Calculated properties

With HSE06-D3(BJ)//r2SCAN+rVV10, we obtain for the reaction O-H* + HfCl4 → O-HfCl3* + HCl at a full inhibitor layer of butyl(dimethylamino)dimethylsilane (bound by SiMe2(nBu)(NMe2) + H* → SiC6H15* + C2H7N; 2.5 per nm²) on a-HfO$_{2}$ with an OH site density of 6.7 sites/nm² (1.19 nm² cell) (remark: not checked against measurements; one patch of a glass that a learned potential made; the top may be a constrained point on the way into the layer) a transition-state energy (relative to the separated reactants) of 0.72 eV and a shift of the transition-state energy by the inhibitor (inhibited less uninhibited surface, each at its best site) of 2.49 eV.
With HSE06-D3(BJ)//r2SCAN+rVV10, we obtain for the reaction Ru(tmm)(CO)3 → Ru(tmm)(CO)2* + CO (Ru(tmm)(CO)3 = tricarbonyl(trimethylenemethane)ruthenium) at a full inhibitor layer of (dimethylamino)trimethylsilane (bound by SiMe3(NMe2) + H* → SiC3H9* + C2H7N; 2.5 per nm²), less one molecule per cell, on α-cristobalite SiO2(101) with 4.9 single silanols per nm² (1.63 nm² cell) (remark: not checked against measurements) a transition-state energy (relative to the separated reactants) of 1.16 eV, an activation barrier (from the adsorbed state) of 1.93 eV, a shift of the transition-state energy by the inhibitor (inhibited less uninhibited surface, each at its best site) of 0.08 eV, a reaction energy (from the separated reactants to the adsorbed products) of 0.71 eV and a reaction energy (from the separated reactants to the separated products) of 0.98 eV.